First-principles data

| compound | symmetry | theory | electron effective mass m* [m_e] |
|---|---|---|---|
| K₃CeBi₂S₆ | C2/m | r²SCAN+rVV10 | 1.20 |
| Rb₄La₃PuSe₈ | R3̄m | r²SCAN+rVV10 | 12.00 |
| Sr₅Ga₆O₁₄ | P2₁/c | DFT (r2SCAN) | 0.38 |
| NiF₃ | R3̄ | r²SCAN+U | 3.00 |
| SrLaAuTeSe₂ | Cmcm | r²SCAN+rVV10 | 0.82 |
| cubic elpasolite Rb₂NaHoF₆ | - | DFT (r2SCAN) | 0.51 |
| BaAsSe₂ | C2 | r²SCAN+rVV10 | 0.41 |
| C₁₂H₁₇BO₄S | P1̄ | r²SCAN+rVV10 | 30.00 |
| KBa₂Cr₂F₁₁ | I4/mmm | r²SCAN+U | 5.10 |
| RbLuNiO₃ | Cmcm | r²SCAN+U | 7.00 |
| C₁₂H₁₄MgN₄O₁₀ | P1̄ | r²SCAN+rVV10 | 4.50 |
| C₆H₃B₃F₉K₃ | P1̄ | r²SCAN+rVV10 | 19.00 |
| Rb₂KCuO₂ | Pnnm | DFT (r2SCAN) | 0.78 |
| Sr2FeNbO6 | I4/m | r²SCAN+U | 2.50 |
| NaTlMnBr4 | P21/m | r²SCAN+U+rVV10 | 1.70 |
| Ba(OH)Br·4H₂O | P1̄ | r²SCAN+rVV10 | 0.49 |
| NiB₄O₇ | P6₅22 | r²SCAN+U | 3.20 |
| RbBeI₃ | C2/m | r²SCAN+rVV10 | 0.75 |
| Sr₂CoN₂ | I4/mmm | DFT (r2SCAN) | 5.80 |
| C₆H₄Cl₂N₂O₂ | P2₁/c | r²SCAN+rVV10 | 5.70 |
| Rb2TaBr4Cl2 | C2/m | r²SCAN+rVV10 | 4.30 |
| C12H16Cl2N4O5 | P-1 | r²SCAN+rVV10 | 12.00 |
| MgV₂O₄ | Pbcm | r²SCAN+U | 6.40 |
| InGaN₂ | I4̄2d | DFT (r2SCAN) | 0.10 |